Calculated properties

HSE06 hybrid DFT predicts that Sn substituting for Zn near the a-Al2O3/a-InGaZn4O7 interface (2.7 Å into the amorphous InGaZn4O7 from interface 2, at a site bonded to 4 O) (remark: one site in one model; the glass itself may hold the carrier; not converged with the cell's size; this method missed its lab check) has a transition level above valence band of amorphous InGaZn4O7 (+2/0) of 2.33 eV, a transition level below conduction band of amorphous InGaZn4O7 (+2/0) of 0.14 eV, a transition level above valence band of amorphous Al2O3 (+2/0) of 2.51 eV and a transition level below conduction band of amorphous Al2O3 (+2/0) of 2.93 eV. TASK predicts that V_O with 2 N substituting for 2 adjacent O, near the amorphous HfO2/amorphous InGaZn4O7 interface (0.2 Å into the amorphous HfO2 from interface 1) (remark: one site in one model; the glass itself may hold the carrier; involves a charge at which two N have bonded as N2 or its anion; the defect moves or rebonds away from this site; its depth differs with its charge; the same calculation in HSE06 missed its lab check) has a transition level above valence band of amorphous InGaZn4O7 (+6/+5) of 1.73 eV and a transition level above valence band of amorphous InGaZn4O7 (+5/0) of 1.63 eV.